Calculated properties

hexagonal CoSn8(10-10) slab (P-62m, hexagonal), 20.8 Å film
functional: r2SCAN+rVV10
WF: 4.4 eV

tetragonal TaNb2Mo3(110) slab (P4/mmm, tetragonal), 4.5 Å film
functional: HSE06
WF: 4.5 eV

tetragonal Sc5Al3(100) slab (I4/mmm, tetragonal), 10.9 Å film
functional: HSE06
WF: 3.5 eV

Ta4FeRh, (101) film, about 8 Å thick, with Ru for the outermost Fe
functional: SG4
WF: 4.4 eV